Calculated properties

## Rb2Os2O9 [P1]
r²SCAN results
density: 5.08 g/cm³
energy above competing phases: -11 meV/atom
cohesive energy: 4.62 eV/atom

## KDyO2(10-14) surface [R-3m]
r²SCAN results
remark: 4f levels left out
semilocal ionisation energy: 4.35 eV
semilocal electron affinity: -0.14 eV